Computed values

At the r²SCAN+rVV10 level, the removal of one surface atom as GeCl2(g) on Ge(100)-(2×1), with one H on each dimer atom, after replacing 6.3 H per nm² by Cl (1.28 nm² cell) (remark: not checked against measurements; an upper bound) shows a removal energy of the most easily removed site found, with surface species providing any ligands of 3.69 eV.
According to BEEF-vdW on rev-vdW-DF2 geometries, an ordered monolayer of the phosphonic acid C10H6F17O3P (R-PO(OH)2 → RPO3H* + ½ H2, R = 1H,1H,2H,2H-perfluorodecyl) on clean Rh(111) (molecules packed at 2.68 per nm², 1 to a cell) (remark: not checked against measurements) has a ΔE_rxn per molecule (vs uncoated surface + gas, negative if favourable) of -1.67 eV and a substrate work function before coating of 5.36 eV.
According to rev-vdW-DF2//r²SCAN+rVV10, SiH2(NEt2)2 adsorbed on hydroxylated β-Ga2O3(010), with 5.8 terminal OH and 5.8 bridging OH per nm² (coverage 0.49 per nm², reacted: split into SiC8H21N2 (on O) and H (on Ga), 1 Si-H bond opened) (remark: not checked against measurements; other products may be lower) has a reaction energy for chemisorption from the gas, with reaction at the surface (negative = exothermic) of -1.19 eV.
At the LAK on r²SCAN geometries level, a Ga atom (bonded to 4 O; 3.38 Å from the defect) at an O vacancy holding two H (charge 0; as two H on metals; the missing O was bonded to 1 Ga and 3 Zn; nearest metals Ga at 1.6 Å, Zn at 2.1 Å, Zn at 2.2 Å, Zn at 2.7 Å and Zn at 3.4 Å) in amorphous InGaZnO_x (In/Ga/Zn molar ratio 1/3/6) (remark: such values missed their lab check; a learned potential made the glass) shows a C_Q(⁷¹Ga) of -9.8 MHz.
At the scalar-relativistic PBE0 level, the isolated neutral La–Re diatomic system (ΔE = E_pair − ΣE_atom, lowest electronic state identified) (remark: not checked against measurements) shows an E_int at R = 0.4 Å of 8842.3 eV, an E_int at R = 0.45 Å of 6132.8 eV, an E_int at R = 0.5 Å of 4405.6 eV, an E_int at R = 0.6 Å of 2419.5 eV, an E_int at R = 0.7 Å of 1384.0 eV and an E_int at R = 0.8 Å of 819.7 eV.
At the HSE06 on r²SCAN geometries level, an In atom (neighbours O at 2.04, 2.15, 2.16, 2.21 and 2.24 Å; nearest metal Zn at 3.15 Å; 2.49 Å from the defect) at an O vacancy (charge +2; the missing O was bonded to 3 In and 1 Zn; nearest metals Zn at 2.0 Å, In at 2.4 Å, In at 2.5 Å, In at 2.6 Å and In at 3.3 Å) in amorphous In-Zn-O with In:Zn = 2:1 (remark: such values missed their lab check, which had only other elements; a learned potential made the glass) shows a C_Q (e²qQ/h) of ¹¹⁵In of -184 MHz and a quadrupolar asymmetry parameter ηQ of 0.35.
According to ωB97X-D3(BJ), the homogeneous gas-phase step Nb(N(CH3)2)5 + OH ⟶ H2O + Nb(CH3NCH2)(N(CH3)2)4 has a Nb Hirshfeld charge (first product) of 0.71 e, an O-H distance (new bond, second product) of 0.96 Å, a BO_Mayer(O–H) of the new bond in product 2 of 1.00 and a Hirshfeld charge at the O center of the second product of -0.33 e.
At the r²SCAN on r²SCAN+rVV10 geometries level, intact adsorbed MeSH on hydroxylated anatase TiO2(001), with 4.7 terminal OH per nm² (coverage 0.78 per nm²) (remark: the real surface's full reconstruction is left out) shows an E_vac(with adsorbate) − E_vac(without adsorbate) of -0.38 eV.
At the r²SCAN+rVV10 level, perovskite-phase SrTiO3 with Ba occupying 4 of the Sr sites in 8 formula units (one quasi-random cell, (111) film at -2% biaxial strain, space group Cc) (remark: not checked against measurements; for one orientation of the dopants) shows a strain energy with respect to the stress-free structure of 54.7 meV per formula unit and an avg. in-plane stress (tensile +, compressive −) of -7.7 GPa.
At the rev-vdW-DF2 level, the Cl2 adsorption complex on clean Pd(111) (coverage 0.95 per nm², reacted: split into 2 × Cl (on Pd), 1 Cl-Cl bond opened) (remark: the same calculation in r2SCAN+rVV10 missed its lab check) shows a reaction energy for chemisorption from the gas, with reaction at the surface (negative = exothermic) of -3.65 eV.
At the harmonic transition-state theory on RPBE//rev-vdW-DF2 level, F abstraction from ZrF4* by adsorbed Al(CH3CH(CH2)CH3)3, giving Al(CH3CH(CH2)CH3)3F* and ZrF3*, on D023-structured ZrAl3(110) with Al termination (remark: the path may rise further; only an estimate, as no saddle converged; a reactant or product has no intact minimum) shows a common logarithm of the rate constant of the back reaction in s⁻¹ per site, at 300 °C and unit coverages of 3.6.
At the BEEF-vdW on rev-vdW-DF2 geometries level, an ordered monolayer of the sulfonic acid C10H5F17O3S (R-SO3H → RSO3* + H*, R = 1H,1H,2H,2H-perfluorodecyl, H* on a surface anion) on clean AlN(10-10) (molecules packed at 2.16 per nm², 1 to a cell) (remark: not checked against measurements) shows a ΔE_rxn per molecule (vs uncoated surface + gas, negative if favourable) of -5.30 eV.
According to ωB97X-D3(BJ), the gas-phase insertion TaI5 + SiHCl → Ta(SiHClI)I4 (remark: the bond is only partly broken in the product) has an entropy of reaction at 298 K and 1 bar of -172.0 J/(mol K) and a ΔZPVE from reactants to products of 10.8 kJ mol⁻¹.
According to HSE, the O-site F dopant in low-density a-InGaZnO4 (4.75 g/cc) (averaged over 3 sites with the defect anion coordinated by 1 Ga and 1 Zn, EF at the CBM, referenced to ½F2 and ½O2) (remark: a learned potential made the glass; not checked against measurements; some of its traps are shallow in r2SCAN, and may ionise in a larger cell) has a defect formation energy E^f[X^q] for q = -1 of -0.02 eV.
At the r²SCAN molecular dynamics level, the recoil ejection of Nb from the surface of clean Nb(100) (recoil atom: outermost Nb, Nb–Nb bonds to surface: 9, direction: outward normal, recoil energy: 7.7 eV, cell area: 0.87 nm², temperature: 0 K, trajectories: 1) shows a ΔE_pot(t = 14.4 fs) of 0.75 eV, a ΔE_pot(t = 26.64 fs) of 1.79 eV, a ΔE_pot(t = 43.04 fs) of 3.09 eV, a ΔE_pot(t = 62.16 fs) of 4.30 eV, a ΔE_pot(t = 80.99 fs) of 5.21 eV and a ΔE_pot(t = 108.39 fs) of 6.09 eV.
At the HSE06 on r²SCAN geometries level, an O atom (bonded to 3 In and 1 Zn; 3.35 Å from the defect) at an O vacancy (charge 0; the missing O was bonded to 2 In, 1 Ga and 1 Zn; nearest metals Zn at 1.4 Å, In at 1.8 Å, In at 2.3 Å, Ga at 2.7 Å and Ga at 3.8 Å) in amorphous In-Ga-Zn oxide (In:Ga:Zn = 2:3:1) (remark: such values missed their lab check; a learned potential made the glass) shows a ¹⁷O NMR quadrupolar coupling parameter C_Q of 1.46 MHz.
At the HSE level, Si on Al's site next to Zn on Al's site in alpha-Al2O3 (R-3c) (in its lowest form at each charge) (remark: not checked against measurements) shows a formation energy change ΔE_form of the defect in charge state 0 for a -1.5% hydrostatic change in cell volume of 47 meV, a formation energy change ΔE_form of the defect in charge state 0 for a +1.5% hydrostatic change in cell volume of -47 meV, a formation energy at -2% (001) biaxial strain relative to the unstrained crystal, q = 0 of 102 meV, a formation energy at +2% (001) biaxial strain relative to the unstrained crystal, q = 0 of -103 meV, a formation enthalpy change of the defect in charge state 0 with uniaxial loading along [100] to -1% strain, preferred orientation of 17 meV and a formation enthalpy change of the defect in charge state 0 with uniaxial loading along [100] to +1% strain, preferred orientation of -19 meV.
According to rev-vdW-DF2, Ru(cyclo[C(CH2CH2)CHCHCHCH])(EtCp) adsorbed on Al/Ru-terminated RuAl(110) (remark: an adsorbate's ring lies on the surface, and has nearly left its metal) has a shortest ruthenium-ruthenium bond from adsorbate to surface of 2.45 Å, a shortest adsorbate-to-substrate Ru–Al bond distance of 2.61 Å, a shortest adsorbate-to-substrate C–Ru bond distance of 2.13 Å, a shortest adsorbate-to-substrate H–Ru bond distance of 1.77 Å, a shortest adsorbate-to-substrate C–Al bond distance of 2.38 Å and a maximum Ru–C bond distance in the adsorbate of 2.32 Å.
According to r²SCAN, mode I cleavage on (111) in cubic zinc(II) selenide (No. 216) (cleaved between atomic layers 2.45 Å apart, one surface Zn-terminated and the other Se-terminated) (remark: not checked against measurements) has a theoretical cohesive strength for rigid-block separation of 13.7 GPa and an opening displacement at peak traction of 0.6 Å.
At the BEEF-vdW + harmonic transition-state theory on rescaled rev-vdW-DF2 geometries and vibrations level, Cl diffusion into the Co/Si-terminated CoSi2(110) surface (starting at the energetically preferred surface site and ending at the preferred site in the first 2.15 Å below the surface, 1.2 Cl atoms/nm²) (remark: not checked against measurements; a lower route may have been missed; the saddle leads to a state with a displaced host atom) shows a log₁₀(k/s⁻¹) at 200 °C of -56.9, a log₁₀(k/s⁻¹) at 300 °C of -44.8 and a log₁₀(k/s⁻¹) at 400 °C of -36.2.
According to HISS, a germanium divacancy (V_Ge–V_Ge) in zinc blende SiGe (No. 216) (ordered-alloy cell, N↑ − N↓ equivalent to 0 μB with defect charge 0 and 1 μB with defect charge -1) (remark: the same atoms are lower as another defect; the spin is unsure; may be a broken-symmetry spin state; such values missed their lab check) has a classical (Franck-Condon) emission energy for radiative electron capture at charge 0 of 0.43 eV, a vertical electron photoionization energy of the defect in charge state -1 of 0.94 eV, a vertical emission energy for radiative hole capture at charge state -1 of 0.41 eV and an E_abs for hole photoemission to the valence band from q = 0 (vertical) of 0.92 eV.
According to HSE06 ΔSCF on r²SCAN geometries, a lanthanum–niobium defect pair (La_Hf–Nb_Hf) in monoclinic hafnia (charge 0, atom: O with 1 Nb at 1.95 Å and 2 Hf at 2.13 to 2.18 Å, 1.9 Å from the defect) (remark: such values missed their lab check) has an O 1s core-level shift relative to the same site in the perfect crystal of 0.44 eV and an O 1s core-level binding energy shift relative to the average over O sites in the perfect crystal of 0.18 eV.
According to r²SCAN ΔSCF on r²SCAN+rVV10 geometries, a surface Si atom (bonded to 3 O, and to C of the adsorbate; 2.3 Å below the adsorbate-free surface's top heavy atom) beside reacted AlMe2Cl (split into CH3AlCl2 (with Cl from the slab, on Cl) and CH3 (on Si)) on Cl-covered α-cristobalite SiO2(101) (Cl coverage = 4.9 nm⁻²) (0.61 nm⁻² coverage) (remark: its lab check passed, but had no case like this; other products may be lower) has a binding energy Eb of the silicon 2p3/2 level with respect to the vacuum level of the surface without adsorbates (calibrated to one measured line) of 108.20 eV, a binding energy offset of the silicon 2p3/2 photoemission peak from the substrate's own peak of -0.84 eV, an initial-state component of the Si 2p3/2 binding energy shift with respect to the substrate line of -0.77 eV and a ΔBE_final(Si 2p3/2) vs. substrate peak of -0.07 eV.
According to RPBE//rev-vdW-DF2, the dissociation of SiH2F2* into SiH2F* and F* on the Si-terminated HfSi(210) surface (lattice parameters b < c < a) (remark: not checked against measurements) has a ΔEr (each adsorbed species calculated separately) of -0.09 eV.